Within r2SCAN, rhombohedral PdFe2MgO6 (R3) (remark: without scattering by spins) is found to have an aa component of the lattice thermal conductivity tensor at room temperature (BTE with r2SCAN force constants) of 10.31 W/m·K, a lattice thermal conductivity along the b axis at room temperature (BTE, r2SCAN) of 10.31 W/m·K, a lattice thermal conductivity κL in the c direction at room temperature from the phonon BTE with the r2SCAN functional of 11.44 W/m·K, an average LTC at room temperature excluding isotope scattering, from r2SCAN Boltzmann transport calculations of 10.76 W/m·K and a phonon thermal conductivity κph in the direction where it is highest, from the Boltzmann equation with r2SCAN at room temperature of 11.44 W/m·K.